First-principles data

1. platinum digermanide [Pnnm, orthorhombic], neutral antisite Pt on the Ge sublattice, 24-atom cell, Ge-rich: PET-OMat-S (machine-learned potential) defect formation energy 1.61 eV
2. ordered W₀.₅Mo₀.₅Si₂ [Cmmm, orthorhombic], neutral missing Si atom (next to 3 Mo, 5 Si and 2 W), 48-atom cell, from the pure elements: PET-OMat-S (machine-learned potential) defect formation energy 2.01 eV